When the Ba-Zn-In-Ga compound Ba₂ZnIn₄Ga₃ in #115 is calculated with r2SCAN meta-GGA, the optical reflectivity R at 450 nm is 63 %, the optical reflectivity R at 550 nm is 59 %, the optical reflectivity R at 633 nm is 58 % and the optical reflectivity R at 650 nm is 59 %.
We ran r2SCAN meta-GGA on Sc₃SiN in #127 and found that its optical reflectivity R at 450 nm is 38 %, its optical reflectivity R at 550 nm is 38 %, its optical reflectivity R at 633 nm is 38 % and its optical reflectivity R at 650 nm is 39 %.
We ran r2SCAN meta-GGA on SrSc4Ag5 in P4/mmm and found that its optical reflectivity R at 450 nm is 37 %, its optical reflectivity R at 550 nm is 39 %, its optical reflectivity R at 633 nm is 46 % and its optical reflectivity R at 650 nm is 47 %.
We ran r2SCAN meta-GGA on the lanthanum hydride La₂H₅ in #141 and found that its optical reflectivity R at 450 nm is 20 %, its optical reflectivity R at 550 nm is 15 %, its optical reflectivity R at 633 nm is 18 % and its optical reflectivity R at 650 nm is 21 %.
We ran r2SCAN+rVV10 on La6GeSe3S2 in C2/m and found that its optical reflectivity R at 450 nm is 22 %, its optical reflectivity R at 550 nm is 23 %, its optical reflectivity R at 633 nm is 27 % and its optical reflectivity R at 650 nm is 28 %.
When the cobalt nickel germanide CoNi₃Ge₄ in #6 is calculated with r2SCAN meta-GGA, the optical reflectivity R at 450 nm is 47 %, the optical reflectivity R at 550 nm is 52 %, the optical reflectivity R at 633 nm is 54 % and the optical reflectivity R at 650 nm is 54 %.
We ran r2SCAN meta-GGA on YAg6Al6 in Immm and found that its optical reflectivity R at 450 nm is 60 %, its optical reflectivity R at 550 nm is 59 %, its optical reflectivity R at 633 nm is 61 % and its optical reflectivity R at 650 nm is 61 %.
When the strontium copper osmium oxide Sr₂CuOsO₆ in #87 is calculated with r2SCAN+U, the optical reflectivity R at 450 nm is 24 %, the optical reflectivity R at 550 nm is 24 %, the optical reflectivity R at 633 nm is 21 % and the optical reflectivity R at 650 nm is 20 %.
When the Sc-Zn-Sn compound ScZn₂Sn₂ in #63 is calculated with r2SCAN meta-GGA, the optical reflectivity R at 450 nm is 67 %, the optical reflectivity R at 550 nm is 64 %, the optical reflectivity R at 633 nm is 63 % and the optical reflectivity R at 650 nm is 62 %.
We ran r2SCAN meta-GGA on La2ZnN2 in I4/mmm and found that its optical reflectivity R at 450 nm is 34 %, its optical reflectivity R at 550 nm is 47 %, its optical reflectivity R at 633 nm is 41 % and its optical reflectivity R at 650 nm is 41 %.
We ran r2SCAN meta-GGA on inverse perovskite Ti₃InN and found that its optical reflectivity R at 450 nm is 55 %, its optical reflectivity R at 550 nm is 52 %, its optical reflectivity R at 633 nm is 47 % and its optical reflectivity R at 650 nm is 46 %.
When CaMgNi4 in F-43m is calculated with r2SCAN meta-GGA, the optical reflectivity R at 450 nm is 50 %, the optical reflectivity R at 550 nm is 62 %, the optical reflectivity R at 633 nm is 64 % and the optical reflectivity R at 650 nm is 64 %.